According to PW6B95-D3(BJ)//ωB97X-D3(BJ), the gas-phase ligand exchange MoH2Cp2 + SiH2Cl2 → MoHCp2Cl + SiH3Cl (remark: not checked against measurements) has a molar reaction enthalpy ΔrH at T = 298 K of 28.3 kJ mol⁻¹.
At the RPBE on r2SCAN geometries level, an extra Ti atom in amorphous TaN (relaxed from the largest voids, mean over sites) (remark: the same calculation in r2SCAN missed its lab check; a learned potential made the glass; single hops understate the barrier to diffusion) shows a lowest single-hop migration barrier of 1.50 eV and an E_sol at the TS of the minimum-barrier hop (vs. bulk Ti) of 0.74 eV.
According to LC-ωPBE-D3(BJ)/SMD//B3LYP-D4, Si-N bond breaking by OH⁻(aq) in SiCN modeled as a Si(CH₃)₃-NHSiH₃ cluster (3 added explicit waters, c(etchant) = 1 mol/L, along the associative path) (remark: this method missed its lab check) has a Gibbs free energy of association of the separated reactants into the reactant complex at 25 °C of 29.9 kJ mol⁻¹, a free energy of the Si–O bond-forming transition state TS1 relative to the isolated reactants at 25 °C of 88.3 kJ mol⁻¹, a G_rel of the intermediate (adduct, 25 °C, separated reactants as reference) of 84.1 kJ mol⁻¹, a G_rel of transition state 2 (H transfer and Si–N bond rupture, 25 °C, zero at the isolated reactants) of 101.3 kJ mol⁻¹ and a Gibbs free energy of the product complex relative to the separated reactants at 25 °C of -5.8 kJ mol⁻¹.
At the r2SCAN meta-GGA level, Ba-doped polar orthorhombic ZrO₂ (Pca2₁) with Ba on 6.25% of cation sites and charge-compensating vacancies on 3.12% of O sites ((001) layer strained biaxially by +2%, random alloy modelled by a single Zr₃₀Ba₂O₆₂ SQS, no domain walls, long axis as 1 and polarization direction as 3, fluorite taken as the nonpolar reference) (remark: not checked against measurements) shows an elastic modulus C44 of 62 GPa, an elastic modulus C55 of 43 GPa and an elastic modulus C66 of 38 GPa.
At the rev-vdW-DF2 level, an ordered monolayer of the thiol C18H38S (R-SH → RS* + H*, R = octadecyl, H* on a surface anion) on clean AlN(101̄0) (2.59 molecules/nm², 2 per cell) (remark: this kind of calculation missed its lab check; such tilts were far too large) shows a mean polar angle of the tail axes w.r.t. the surface normal of 63 deg.
At the DD-r2SCAN + one-dimensional multiphonon theory with HSE06 coupling level, Ni on C's site in C (Fd-3m) (net spin 0 μB at charge +2 and 1 μB at charge +1) (remark: such values missed their lab check badly, and real capture can be far faster) shows a direct multiphonon hole capture cross-section at 300 K, charge state +1 of 4.2e-18 cm².
According to RPBE on r2SCAN geometries, Li migration by the vacancy mechanism in WC (P-6m2) (on W's site, paired with a vacancy of W) (remark: not checked against measurements; activation energies built on it missed their lab check) has a migration barrier within the (001) plane of 2.83 eV, an upper-bound activation energy for migration in three dimensions of 3.94 eV and a maximum saddle-point energy of the dopant-moving jumps, with the lowest dopant–vacancy pair as zero of 0.74 eV.
According to transition-state theory on r2SCAN+rVV10, tricarbonyl(trimethylenemethane)ruthenium adsorbed on a full inhibitor layer of trimethoxy(phenyl)silane (bound by SiPh(OMe)3 + H* → SiC8H11O2* + CH4O; 2.1 per nm²), less one molecule per cell, on amorphous SiO2 with 4.1 OH per nm² (1.45 nm² cell) (remark: not checked against measurements; one patch of a glass that a learned potential made; the reference layer relaxed to a lower form; the slab has a lower form; with estimated vibrations) has a molecular desorption activation energy from the local Arrhenius slope at 250 °C of 0.67 eV, a log10(ν_des / s⁻¹) for desorption of the intact molecule at 250 °C of 17.6, a log10 of the rate constant for non-dissociative desorption in s⁻¹ at 150 °C of 9.6, a log10 of the rate constant for non-dissociative desorption in s⁻¹ at 250 °C of 11.1 and a log10 of the rate constant for non-dissociative desorption in s⁻¹ at 350 °C of 12.1.
According to r2SCAN meta-GGA, oxygen vacancy (V_O) close to the interface between amorphous Al₂O₃ and amorphous InGaZn₄O₇ (6.4 Å into the amorphous InGaZn4O7 from interface 1, total charge +2, reaction: H in the O vacancy + H on a nearby anion → the vacancy + H2) (remark: one path at one site in one model; the products have a lower arrangement; not checked against measurements) has a ΔE = E_final − E_initial of 1.11 eV.
According to LC-ωPBE-D3(BJ)/SMD//B3LYP-D4, the aqueous-phase reaction of HF₂⁻ with SiH(SiH₃)(OH)-SiH₃ (Si cluster model) that breaks the Si-Si bond (3 added explicit waters, c(etchant) = 1 mol/L, along the associative path) (remark: this method missed its lab check) has a ΔG‡ at 25 °C (maximum rise in G from the reactants or any prior minimum) of 81.1 kJ mol⁻¹ and a decadic logarithm of the Eyring–Polanyi rate per bond in s⁻¹ at 25 °C with etchant at 1 mol dm⁻³ of -1.4.
According to PBEsol + a wind-force scattering model, the hop of a host Al atom into an adjacent Al vacancy in NiAl₃ (Pnma) (Al(4c) → Al(8d) jump, distance 2.78 Å, vector (0.16, 0.19, 0.45) in fractional coordinates) (remark: the same calculation in r2SCAN missed its lab check; its sign is often wrong in transition metals) has an electromigration wind-force coefficient K, Z*_wind × ρ, with j parallel to the jump vector (negative = force in the direction of electron flow) of -130 uOhm cm.
At the PBE0-D3(BJ) on r2SCAN+rVV10 geometries level, the reaction Si-N + NH3 → Si-NH2 + H-N of one molecule with one Si-N bond in amorphous Si4O5N2 (at one 1.71 Å bond picked as typical, with the attacked Si bonded to 4 N, and the leaving N to 3 Si at angles of 113° and 129° to the bond) (remark: the same calculation in r2SCAN+rVV10 missed its lab check on reaction energies; a learned potential made the glass; other bonds change too; the attacked bond doesn't fully break) shows a net reaction energy E_rxn (reference: molecule in vacuum and empty glass matrix, negative values favorable) of 1.94 eV.